Task: estimate the PBEsol on HSE06 geometries result for a complex of gallium-site lithium and gallium-site manganese (Li_Ga–Mn_Ga) in gallium(III) nitride (GaN) (charge +1, spin 1/2, about Cs symmetry, nucleus: Ga with 4 N at 1.92 to 2.03 Å, 3.2 Å from the atom with the most spin, mean of 2 alike) (remark: the ground state is unsure; may not be the lowest state of this charge; may be spin-contaminated).
Answer: quadrupole coupling eQVzz/h of ⁶⁹Ga 23.2 MHz and net spin on the atom (in its Voronoi cell) 0.010 electrons

Task: estimate the r²SCAN on HSE06 geometries result for a complex of gallium-site zinc and lithium at an interstitial site (Zn_Ga–Li_i) in monoclinic gallia (charge +1, spin 1/2, on the Ga site with 4 O at a mean 1.84 Å, about C1 symmetry, nucleus: Ga with 4 O at 1.81 to 1.90 Å, 1.9 Å from the atom with the most spin).
Answer: quadrupole coupling eQVzz/h of ⁶⁹Ga 27.2 MHz and net spin on the atom (in its Voronoi cell) -0.004 electrons